With r2SCAN meta-GGA, we obtain for substitutional Al on the Ga site in LaZn5Ga2 [Immm] (1 in 8) a lattice parameter a of 4.103 Å, a unit-cell parameter b of 7.098 Å, a unit-cell parameter c of 9.811 Å, a ⟨d_NN⟩ (dopant site, 7-fold coordination) of 2.599 Å and a relative change in volume per atom of 0.204 %.

Calculations on the (010) face of Pb5SnTe6 [C2/m] (13.6 Å film) with HSE06 hybrid DFT yield an ionisation energy of 4.8 eV.

With r2SCAN meta-GGA, we obtain for Ca9In3N2 [P-3m1] a near-Fermi-level density of states (DOS, window half-width ≈ 0.4 eV) of 0.696 states/eV per atom.

Calculations on substitutional Cr on the Ge site in thortveitite-type indium digermanate [C2/m] (1 in 8) with HSE06 hybrid DFT (remark: doubtful) yield a calculated maximum bandgap in the neighbourhood of the Fermi energy of 2.945 eV. Experiment gives undoped In2Ge2O7 (C2/m) a band gap of 4.43 eV.

Calculations on Pb8Te [I4/mmm] with PET-MAD-S 1.6 (machine-learned potential) yield an elastic stiffness constant C11 of 48.62 GPa, an elastic stiffness constant C12 of 37.51 GPa, an elastic stiffness constant C13 of 43.87 GPa, an elastic stiffness constant C33 of 43.54 GPa and an elastic stiffness constant C44 of 6.86 GPa.

Calculations on a (101) film of NiAu2Zn3 (about 9 Å thick (on the ordered crystal's own axes)) with DFT (PBEsol) yield a near-Fermi-level density of states (DOS, window half-width ≈ 0.2 eV) of 0.321 states/eV per atom.

Calculations on Cu substituting for Ni (next to 1 Ge and 11 Ni) in Ni8Ge [I4/mmm] (1 in 24) with r²SCAN+rVV10 yield a near-Fermi-level density of states (DOS, window half-width ≈ 0.4 eV) of 1.027 states/eV per atom, a degree of spin polarisation around E_F of -57.80 %, a cell spin magnetic moment of 11.12 μ_B and a largest single-site spin moment (m_max) of 0.597 μ_B.

With LDA+U, we obtain for a sheet of NiBi2F8 an ionisation energy of 8.6 eV.

With r2SCAN meta-GGA, we obtain for substitutional Sn on the Ga site (9-fold site) in Hf3Co2Ga4 [P-6] (12.5% Sn) a near-Fermi-level density of states (DOS, window half-width ≈ 0.4 eV) of 0.417 states/eV per atom.

Calculations on a neutral F interstitial in Cs2As3 [Fmmm] (30-atom cell, Cs-rich) with r²SCAN+D4 (remark: doubtful: it includes the strain energy of another functional's geometry) yield a defect formation energy of -3.5 eV.

With r²SCAN+D3(BJ), we obtain for a sheet of ZrBrCl [R3m] (1 layer) an energy of cleavage of 0.3 J m-2.

With PET-MAD-S 1.6 (machine-learned potential), we obtain for a neutral W vacancy defect in TaWMoP3 [R3] (24-atom cell, from the pure elements) a defect formation energy of 0.9 eV.

With revTPSS, we obtain for the (11-20) face of Ge2STe [R3m] (6.0 Å film) a conduction band minimum below the vacuum level of 4.2 eV.

Calculations on substitutional Zn on the Al site in Ca2Al2Se5 [P-3m1] (1 in 8) with PET-OMat-S+D3(BJ) (machine-learned potential) yield a substitutional energy of 0.9 eV.

Calculations on a neutral Ga vacancy (5-fold site) in Sc3In3Ga2N8 [Cm] (48-atom cell) with r²SCAN+rVV10 (remark: doubtful: the moment doesn't fit the electron count, so bands are partly filled on this k-mesh) yield a cell spin magnetic moment of 2.551 μ_B and a largest single-site spin moment (m_max) of 0.286 μ_B.

Calculations on the (100) face of Fe2Pt2PdNi2 [C2/m] (8.1 Å film) with rMS-RPBEl (remark: doubtful: it includes the strain energy of another functional's geometry) yield a surface formation energy of 2.2 J m-2.

With r2SCAN meta-GGA, we obtain for the (100) face of Y3Fe2B2N3 [I4/mmm] (3.4 Å film) a work function Φ of 2.9 eV.

Calculations on a neutral S vacancy (site 4 of 5) in Mo3SnS5Se3 [P3m1] (36-atom cell) with HSE06+D3(BJ) (remark: doubtful: the cells may differ in a second way, such as a distortion that only some of them made, so their differences needn't come from the stated change) yield a calculated maximum bandgap in the neighbourhood of the Fermi energy of 0.425 eV and a calculated ε(lowest unoccupied) − ε(highest occupied) of 0.425 eV.

With HSE06 hybrid DFT, we obtain for SrGeF6 [R-3m] an average volume per atom of 13 Å3/atom.

With r2SCAN meta-GGA, we obtain for CaLaAgSi3 [Fmmm] a lattice parameter a of 8.335 Å, a unit-cell parameter b of 8.776 Å and a unit-cell parameter c of 14.49 Å.

Calculations on the (010) face of Sc2InN3 [Pmmn] (4.5 Å film) with WC yield a calculated VBM–CBM gap of 1.2 eV.

Calculations on Ca3Cu7MgZn [R3m] with N12 yield an E_form of -0.1 eV per atom.

Calculations on Cs2MnF5 [P4/mmm] with DFT (PBEsol) (remark: not the ground state) yield a largest single-site spin moment (m_max) of 3.333 μ_B.

Calculations on a neutral Ca vacancy in CaLaPd2As2 [P-3m1] (24-atom cell) with r2SCAN meta-GGA yield a near-Fermi-level density of states (DOS, window half-width ≈ 0.4 eV) of 0.467 states/eV per atom.

With DFT-LDA, we obtain for the (110) surface of La2H5 [I41/amd] (7.8 Å film) a work function Φ of 2.3 eV.

Calculations on Ni substituting for Co (site 1 of 2) in RuCo2CuAl4 [P4/mmm] (1 in 8) with r2SCAN meta-GGA yield a near-Fermi-level density of states (DOS, window half-width ≈ 0.4 eV) of 0.313 states/eV per atom.

With r²SCAN+D3(BJ), we obtain for neutral antisite Cu on the S sublattice (next to 1 Cu and 3 Sc) in Sc5CuS8 [F-43m] (28-atom cell) a calculated maximum bandgap in the neighbourhood of the Fermi energy of 1.344 eV and a calculated ε(lowest unoccupied) − ε(highest occupied) of 0.000 eV.

Calculations on the (10-10) face of Pd6Ge2Sb [P-62m] (18.5 Å film) with optB88-vdW yield a work function Φ of 4.6 eV.

Calculations on the (001) surface of CsAlSe2 [C2/c] (5.5 Å film) with MVS yield an ionisation energy of 5.3 eV.

With PBEsol+DMFT, we obtain for Ni3In [P63/mmc] a maximum dynamically screened moment of a d shell in the paramagnetic state of 0.177 μ_B, a largest instantaneous d-shell magnetic moment of 1.001 μ_B and a quasiparticle mass renormalization of 1.840.

With vdW-DF3-opt1, we obtain for niobium gallium carbide MAX phase a near-Fermi-level density of states (DOS, window half-width ≈ 0.4 eV) of 0.419 states/eV per atom.

Calculations on a neutral W vacancy defect (site 1 of 2) in HfW2TiO8 [Imm2] (36-atom cell, from the pure elements) with DFT (PBEsol) yield a defect formation energy of 0.0 eV.